formula; space group; functional; result
GdScWO₆; Pna2₁; r2SCAN; "modulus of rigidity 82 GPa; Young's modulus of elasticity 210 GPa"
K₂TlP₇; Cc; r²SCAN+rVV10; "modulus of rigidity 7 GPa; Young's modulus of elasticity 18 GPa"
RbBaYWO₆; P4₂/mmc; AMSET without the carriers' screening of phonons (r²SCAN's bands fitted to HSE06's, with spin-orbit coupling); "fraction of electron scattering due to polar phonons in the pure crystal at 900 K 100 %; ratio of the maximum n-type power factor along the best axis to the worst-axis power factor at the same carrier concentration (AMSET, 900 K) 1.1; (S²σ)_max along the best-performing axis (n-type, T = 900 K, AMSET) 8.8 μW/(cm K²); electrical conductivity at an electron concentration of 10¹⁹ cm⁻³ and 900 K (AMSET) 4 S/cm; AMSET carrier mobility at an n-type doping level of 10¹⁹ cm⁻³ and T = 900 K 3 cm2/V·s"
Sc6MgB8N3; P-3m1; r2SCAN; mean atomic volume 10.4 A^3/atom
AgGe₂AsP₂; Cmc2₁; HSE06+D3; theoretical E_gap 1.12 eV
La₆MgIn; Fm-3m; r2SCAN; theoretical E_gap 0.00 eV
Ta₂MoN₃; P-62m; r2SCAN; "density 13.10 g/cm^3; cohesive energy (E_coh) 7.01 eV per atom; D(EF) 0.465 per eV per atom"
SrLaZnTl; P4/nmm; r2SCAN; mean atomic volume 30.5 A^3/atom